First-principles data

Task: estimate the MACE-MPA-0 (machine-learned potential) result for FeCoNi in P3m1.
Answer: mean atomic volume 11 Å^3/atom

Task: estimate the PBE+D3(BJ) result for a sheet of In2SeS (two layers, turned 180°, Se over a hollow) (remark: doubtful).
Answer: ionization potential 6.0 eV

Task: estimate the GGA-PBE result for Ti₂SiGe in Pmmm.
Answer: cell length a 3.661 Å, b lattice parameter 3.788 Å, c lattice constant 4.457 Å, density 5.277 g/cm^3, average nearest-neighbor distance 2.634 Å and mean nearest-neighbour (NN) distance of germanium for a coordination number of 12 2.814 Å

Q: What does GGA-PBE give for Mg₂Zn₂S₃Te in Pmm2?
A: The mean atomic volume is 24 Å^3/atom.

Q: What does TPSS give for Mg3Zn3S2Se4 in P-4m2 (1 + 1 superlattice) (remark: doubtful: it includes the strain energy of another functional's geometry)?
A: The heat of formation is -1.0 eV/atom.

Q: What does GGA-PBEsol give for CoZnOTe in P3m1?
A: The cell length a is 3.493 Å, the c lattice constant is 6.467 Å, the density is 6.511 g/cm^3, the average nearest-neighbor distance is 2.098 Å and the mean nearest-neighbour (NN) distance of tellurium for a coordination number of 4 is 2.605 Å.

Q: What does GGA-PBE give for CuAu-ordered InGaSb2 in P-4m2 (1 + 1 superlattice)?
A: The mean atomic volume is 33 Å^3/atom.

Task: estimate the PET-OMat-S (machine-learned potential) result for Ga₂Al₂Se₃S₃ in P1 (periodic 1/1 multilayer).
Answer: mean atomic volume 24 Å^3/atom

Task: estimate the MACE-MPA-0 (machine-learned potential) result for La4BiSbO4 in P4/nmm (2 + 2 superlattice).
Answer: heat of formation -2.8 eV/atom

Task: estimate the GGA-PBEsol result for HfZrCr₂C₂N₂ in P3m1 (periodic 2/2 multilayer).
Answer: mean atomic volume 11 Å^3/atom

Task: estimate the DFT-LDA result for an isolated sheet of NbS₂.
Answer: heat of formation -1.2 eV/atom

Task: estimate the EAM (force field) result for CoPtNi in P3m1.
Answer: mean atomic volume 12 Å^3/atom